Ca$_{2}$Pt$_{4}$AlSi$_{3}$ [P$\bar{4}$m2, #115] by r2SCAN meta-GGA → reflectivity at 450 nm 45 %, reflectivity at 550 nm 59 %, reflectivity at 633 nm 65 %, reflectivity at 650 nm 66 %
KAg$_{3}$Te$_{2}$ [C2/m, #12] by r2SCAN+rVV10 (remark: elastically unstable) → single-crystal elastic constant C44 8.9 GPa, single-crystal elastic constant C55 11.7 GPa, single-crystal elastic constant C66 4.6 GPa, single-crystal elastic constant C15 -4.8 GPa, single-crystal elastic constant C25 3.4 GPa, single-crystal elastic constant C35 0.5 GPa
TaIBr$_{3}$ [Immm, #71] by HSE06 hybrid DFT → calculated direct band gap 1.89 eV, calculated electronic band gap E$_{g}$ with SOC included 1.79 eV, calculated spin-orbit-corrected direct band-gap energy 1.79 eV
La2Ru3PtGe4 [P-4m2] by r2SCAN meta-GGA → interband imaginary permittivity ε″ at 3 eV 12, interband imaginary permittivity ε″ at 5 eV 10
C23H27N3O3S [P1] by r2SCAN+SOC → r2SCAN band gap with spin-orbit coupling 1.55 eV
Co12Ge4C [P4/mmm] by r2SCAN meta-GGA → local magnetic moment on C -0.05 μ_B
NaCdPSe$_{4}$ [I$\bar{4}$, #82] by r2SCAN+SOC → valence-band spin splitting 8 meV, coefficient α of the SOC-induced valence-band spin splitting 0.14 eV Å, spin splitting Δ$_{CB}$ 0.00 meV
rhombohedral AsBr8Co2Cs [R-3, no. 148] by r2SCAN+U+rVV10 → atomic volume 30.4 Å^3/atom
Mg$_{8}$RhPd$_{2}$ [C2/m, #12] by r2SCAN meta-GGA → interband imaginary permittivity ε″ at 3 eV 6.9, interband imaginary permittivity ε″ at 5 eV 3.2
AgZnCo$_{2}$F$_{8}$ [Cmmm, #65] by r2SCAN+U → first-order pressure coefficient of the electronic gap 7.5 meV/GPa, calculated ∂E$_{g}$/∂(ln V) -0.83 eV, calculated rate of change of the minimum vertical gap with the natural logarithm of volume -0.84 eV, normalized volume derivative of the magnetic moment, (V/M)(dM/dV) 0.04, bulk modulus under hydrostatic loading 111 GPa
Co$_{9}$FeO$_{20}$ [P$\bar{1}$, #2] by HSE06 hybrid DFT → calculated energy gap 1.65 eV
K$_{3}$NiH$_{5}$ [P4/mbm, #127] by r2SCAN meta-GGA → average partial charge on potassium by Bader partitioning 0.80 e, average partial charge on nickel by Bader partitioning 0.20 e, average partial charge on hydrogen by Bader partitioning -0.52 e